Simulation summary

| Compound | Space group | Case | Functional | Volume per atom [A^3/atom] |
|---|---|---|---|---|
| HfSiC2 | P3m1, no. 156 | - | DFT-r2SCAN | 13.0 |
| TaGe | F-43m, no. 216 | - | WC | 24.2 |
| Ga2AlN3 | P3m1 | - | DFT-PBEsol | 11.1 |
| BaSrGe2O6 | P4/mmm, no. 123 | - | DFT-PBE | 12.0 |
| Sn3SSeTe | Imm2 | - | DFT-PBE | 28.8 |
| Mn3PtNi2Sb3 | P3m1, no. 156 | - | PET-OMat-S (machine-learned potential) | 18.3 |
| YSc2N3 | P21/m, no. 11 | - | DFT-PBE | 12.6 |
| Ru2PtNi | P2/m | at 5 GPa | DFT-r2SCAN | 13.1 |
| Sb2S2Te | I4/mmm, no. 139 | at p = 6 GPa | DFT-r2SCAN | 23.4 |
| ordered Zr0.25Ti0.75Si | Pmm2, no. 25 | - | PET-OMat-S (machine-learned potential) | 15.7 |
| B2 ScAl | - | - | DFT-r2SCAN | 19.1 |
| Pt3PdGe2Si2 | Pm, no. 6 | (001) in-plane biaxial strain of +3% | SevenNet-0 (machine-learned potential) | 16.5 |